Computed values

amorphous In-Ga oxide (In:Ga = 1:5), O atom (bonded to 3 Ga at 1.87 to 1.94 Å), defect-free, quenched sample 3 by LAK on r2SCAN geometries (remark: such values missed their lab check; a learned potential made the glass) => ¹⁷O quadrupole coupling constant (C_Q) 6.29 MHz
amorphous In-Ga-Zn-O (In:Ga:Zn = 2:3:1), O atom (bonded to 1 In and 2 Ga; to 2 In and 2 Ga without the defect; 2.75 Å from the defect) at an O vacancy holding one H (charge +1; as H on metal; the missing O was bonded to 2 In and 2 Ga; nearest metals In at 2.1 Å, Ga at 2.2 Å, Ga at 2.4 Å, In at 2.5 Å and Zn at 2.9 Å) by LAK on r2SCAN geometries (remark: such values missed their lab check; a learned potential made the glass) => ¹⁷O quadrupole coupling constant (C_Q) -3.73 MHz
a-Ga-Zn-O (cation ratio Ga:Zn = 1:1), O atom (bonded to 1 Ga and 2 Zn at 1.81 to 1.91 Å), melt-quench model no. 8, without defects by r2SCAN with semicore states (remark: such values missed their lab check; a learned potential made the glass) => ¹⁷O quadrupole coupling constant (C_Q) 4.89 MHz
amorphous In-Ga-Zn-O (In:Ga:Zn = 3:2:1), O atom (bonded to 2 In and 1 Ga; 2.87 Å from the defect) at interstitial H (charge -1; as H on metal; nearest metals Zn at 1.7 Å, In at 2.0 Å, Ga at 3.0 Å, In at 3.3 Å and Zn at 3.4 Å) by LAK on r2SCAN geometries (remark: such values missed their lab check; a learned potential made the glass; usually not the lowest form at this charge; includes a lasting rearrangement of the glass) => ¹⁷O quadrupole coupling constant (C_Q) 4.65 MHz
a-In-Zn-O (cation ratio In:Zn = 5:1), O atom (bonded to 3 In and 1 Zn at 2.00 to 2.42 Å), melt-quench model no. 7, without defects by LAK on r2SCAN geometries (remark: such values missed their lab check; a learned potential made the glass) => ¹⁷O quadrupole coupling constant (C_Q) -3.31 MHz
Ga2O3 in the amorphous state, O atom (bonded to 3 Ga; 2.96 Å from the defect) at an O vacancy (charge 0; the missing O was bonded to 3 Ga; nearest metals Ga at 1.6 Å, Ga at 1.8 Å, Ga at 2.1 Å, Ga at 3.1 Å and Ga at 3.3 Å) by LAK on r2SCAN geometries (remark: such values missed their lab check; a learned potential made the glass) => ¹⁷O quadrupole coupling constant (C_Q) 5.65 MHz
a-In-Zn-O (cation ratio In:Zn = 1:1), O atom (bonded to 2 In and 2 Zn; 3.16 Å from the defect) at an O vacancy (charge +2; the missing O was bonded to 4 In; nearest metals In at 1.7 Å, In at 2.5 Å, In at 2.7 Å, In at 2.7 Å and Zn at 3.5 Å) by r²SCAN (remark: such values missed their lab check; a learned potential made the glass; the structure isn't a minimum in HSE06) => ¹⁷O quadrupole coupling constant (C_Q) 2.86 MHz, electric field gradient asymmetry parameter 0.76
a-Ga-Zn-O (cation ratio Ga:Zn = 5:1), O atom (bonded to 2 Ga and 2 Zn; 3.27 Å from the defect) at an O vacancy with one H 2.1 Å away (charge -1; as H on metal; the missing O was bonded to 3 Ga; the metals nearest to the vacant site are Ga at 1.5 Å, Ga at 1.7 Å, Ga at 2.5 Å, Ga at 3.5 Å and Zn at 3.5 Å) by r²SCAN (remark: such values missed their lab check; a learned potential made the glass; metals trap two of the electrons) => ¹⁷O quadrupole coupling constant (C_Q) -4.60 MHz, electric field gradient asymmetry parameter 0.15
a-In-Zn-O (cation ratio In:Zn = 2:1), O atom (bonded to 3 In and 1 Zn; 3.23 Å from the defect) at an O vacancy holding two H (charge +2; as one H on metal and a hydroxyl; the missing O was bonded to 4 In; nearest metals In at 2.1 Å, In at 2.3 Å, In at 2.3 Å, In at 2.7 Å and Zn at 3.7 Å) by r²SCAN (remark: such values missed their lab check; a learned potential made the glass) => ¹⁷O quadrupole coupling constant (C_Q) 2.94 MHz, electric field gradient asymmetry parameter 0.79
amorphous In-Ga oxide (In:Ga = 2:1), O atom (bonded to 3 In and 1 Ga; 3.22 Å from the defect) at an O vacancy (charge 0; the missing O was bonded to 2 In and 2 Ga; nearest metals In at 1.8 Å, Ga at 1.8 Å, In at 2.1 Å, Ga at 2.3 Å and Ga at 3.7 Å) by LAK on r2SCAN geometries (remark: such values missed their lab check; a learned potential made the glass) => ¹⁷O quadrupole coupling constant (C_Q) 2.08 MHz
In2O3 in the amorphous state, O atom (bonded to 3 In at 2.01 to 2.14 Å), melt-quench model no. 5, without defects by r2SCAN with semicore states (remark: such values missed their lab check; a learned potential made the glass) => ¹⁷O quadrupole coupling constant (C_Q) 4.47 MHz
a-Ga-Zn-O (cation ratio Ga:Zn = 1:2), O atom (bonded to 1 Ga and 2 Zn; 3.83 Å from the defect) at an O vacancy with one H 3.8 Å away (charge -1; as H on metal; the missing O was bonded to 2 Ga and 1 Zn; the metals nearest to the vacant site are Zn at 1.7 Å, Ga at 1.8 Å, Zn at 2.1 Å, Zn at 2.4 Å and Zn at 2.8 Å) by r²SCAN (remark: such values missed their lab check; a learned potential made the glass; metals trap two of the electrons, and in HSE06 such forms are almost never as stable as charge +1) => ¹⁷O quadrupole coupling constant (C_Q) -2.41 MHz, electric field gradient asymmetry parameter 0.75
amorphous In-Ga-Zn oxide (In:Ga:Zn = 10:1:1), O atom (bonded to 2 In and 1 Ga; 3.47 Å from the defect) at interstitial H (charge -1; as H on metal; nearest metals In at 1.8 Å, Zn at 2.7 Å, In at 2.9 Å, In at 3.3 Å and Ga at 3.3 Å) by r²SCAN (remark: such values missed their lab check; a learned potential made the glass; the structure isn't a minimum in HSE06; usually not the lowest form at this charge) => ¹⁷O quadrupole coupling constant (C_Q) -4.94 MHz, electric field gradient asymmetry parameter 0.69
amorphous In-Ga-Zn-O (In:Ga:Zn = 3:1:2), O atom (bonded to 2 In and 1 Ga; to 3 In without the defect; 2.73 Å from the defect) at an O vacancy with one H 4.4 Å away (charge -1; as H on metal; the missing O was bonded to 3 In; the metals nearest to the vacant site are In at 1.5 Å, In at 2.2 Å, Ga at 2.5 Å, In at 2.7 Å and In at 3.5 Å) by r²SCAN (remark: such values missed their lab check; a learned potential made the glass; it may ionize in a larger cell; metals trap two of the electrons, and in HSE06 such forms are almost never as stable as charge +1; includes a lasting rearrangement of the glass) => ¹⁷O quadrupole coupling constant (C_Q) 4.27 MHz, electric field gradient asymmetry parameter 0.69
a-Ga-Zn-O (cation ratio Ga:Zn = 1:5), O atom (bonded to 1 Ga and 2 Zn; 3.92 Å from the defect) at interstitial H (charge -1; as H on metal; nearest metals Zn at 1.5 Å, Zn at 2.0 Å, Zn at 2.7 Å, Zn at 2.8 Å and Zn at 3.0 Å) by r²SCAN (remark: such values missed their lab check; a learned potential made the glass; usually not the lowest form at this charge) => ¹⁷O quadrupole coupling constant (C_Q) 4.07 MHz, electric field gradient asymmetry parameter 0.30
amorphous Ga-Zn oxide (Ga:Zn = 2:1), O atom (bonded to 3 Ga; 2.98 Å from the defect) at interstitial H (charge +1; as a hydroxyl; nearest metals Ga at 2.3 Å, Ga at 2.6 Å, Ga at 2.7 Å, Ga at 3.1 Å and Ga at 3.3 Å) by r²SCAN (remark: such values missed their lab check; a learned potential made the glass; includes a lasting rearrangement of the glass) => ¹⁷O quadrupole coupling constant (C_Q) 6.11 MHz, electric field gradient asymmetry parameter 0.15